First-principles data

At the DFT-r2SCAN level, NaAg2 (space group Fd-3m) shows a formation enthalpy of -0.1 eV atom⁻¹.
At the r²SCAN+rVV10 level, C12H12Eu2O16 (space group P-1) shows a formation enthalpy of -1.1 eV atom⁻¹.
According to DFT-r2SCAN, a randomly mixed alloy of Nb3Te0.25Sn0.75 (space group Pm-3n) has a formation enthalpy of -0.2 eV atom⁻¹.
According to r²SCAN+rVV10, KRe2O4F7 (space group P2/c) has a formation enthalpy of -2.4 eV atom⁻¹.
At the DFT-r2SCAN level, a randomly mixed alloy of Sn0.967C0.033 (space group Fd-3m) shows a formation enthalpy of 0.1 eV atom⁻¹.
According to DFT-r2SCAN, GaAl2P3 (space group Cc) has a formation enthalpy of -0.7 eV atom⁻¹.
According to DFT-r2SCAN, a random alloy of CaLuAlO4 (space group Pnma) has a formation enthalpy of -3.4 eV atom⁻¹.
According to r²SCAN+rVV10, CaB2O(OH)6·2H2O (space group P-1) has a formation enthalpy of -1.7 eV atom⁻¹.
According to DFT-r2SCAN, Ca6SnO8 (space group Fm-3m) has a formation enthalpy of -3.0 eV atom⁻¹.
At the r²SCAN+rVV10 level, a random alloy of Sn0.879Si0.121Se2 (space group P-3m1) shows a formation enthalpy of -0.4 eV atom⁻¹.
According to r²SCAN+U, a randomly mixed alloy of Ni0.25Zn0.75WO4 (space group P2/c) has a formation enthalpy of -2.1 eV atom⁻¹.
According to r²SCAN+rVV10, TaNbSe (space group P4/nmm) has a formation enthalpy of -0.6 eV atom⁻¹.
At the DFT-r2SCAN level, a randomly mixed alloy of Zr0.625V0.375O2 (space group P2_1/c) (remark: The cell didn't keep the structure that is given, since its atoms lie 0.33 Å (rms) from their sites, so its values are those of a distorted form) shows a formation enthalpy of -3.3 eV atom⁻¹.
At the DFT-r2SCAN level, a randomly mixed alloy of Sr(In0.125Y0.875)2O4 (space group Pnma) shows a formation enthalpy of -3.4 eV atom⁻¹.
At the r²SCAN+U level, a random alloy of Ta2V0.333Mg0.667O6 (space group P42/mnm) shows a formation enthalpy of -3.2 eV atom⁻¹.
According to r²SCAN+rVV10, C16H34Cu2N8O2PtS4 (space group P-1) has a formation enthalpy of -0.1 eV atom⁻¹.
At the DFT-r2SCAN level, a randomly mixed alloy of Ni0.233Co0.767Al (space group Pm-3m) shows a formation enthalpy of -0.6 eV atom⁻¹.
At the DFT-r2SCAN level, GaIrO4 (space group I4_1md) shows a formation enthalpy of -1.4 eV atom⁻¹.
According to r²SCAN+U, VMo2O6 (space group P4_2/mnm) has a formation enthalpy of -2.2 eV atom⁻¹.
At the DFT-r2SCAN level, a randomly mixed alloy of Sn0.738Ti0.262O2 (space group P4_2/mnm) shows a formation enthalpy of -2.2 eV atom⁻¹.
According to DFT-r2SCAN, a randomly mixed alloy of LaRh0.733Pt0.267 (space group Cmcm) has a formation enthalpy of -0.9 eV atom⁻¹.
According to r²SCAN+rVV10, Na2Pb2O3 (space group C2/m) has a formation enthalpy of -1.4 eV atom⁻¹.
At the r²SCAN+rVV10 level, CaSn2As2 (space group R-3m) shows a formation enthalpy of -0.6 eV atom⁻¹.
According to DFT-r2SCAN, CaTi2O5 (space group Pbam) has a formation enthalpy of -3.4 eV atom⁻¹.
According to r²SCAN+rVV10, Ba2Bi2O2Se3 (space group C2/m) has a formation enthalpy of -1.7 eV atom⁻¹.
According to r²SCAN+rVV10, Ba3CuAu (space group C2/m) has a formation enthalpy of -0.3 eV atom⁻¹.
According to r²SCAN+rVV10, Sc2Te3 (space group Fddd) has a formation enthalpy of -1.4 eV atom⁻¹.
At the DFT-r2SCAN level, VSbO4 (space group I4_1md) shows a formation enthalpy of -2.1 eV atom⁻¹.
According to DFT-r2SCAN, a randomly mixed alloy of Ti0.75Mg0.25B2 (space group P6/mmm) has a formation enthalpy of -0.8 eV atom⁻¹.
At the DFT-r2SCAN level, a randomly mixed alloy of La0.25Bi0.75VO4 (space group I4_1/amd) shows a formation enthalpy of -2.4 eV atom⁻¹.
At the DFT-r2SCAN level, a random alloy of Mo0.25Cr0.75P4 (space group C2/c) shows a formation enthalpy of -0.3 eV atom⁻¹.
At the DFT-r2SCAN level, a random alloy of Pd0.75Ir0.25Si (space group Pnma) shows a formation enthalpy of -0.6 eV atom⁻¹.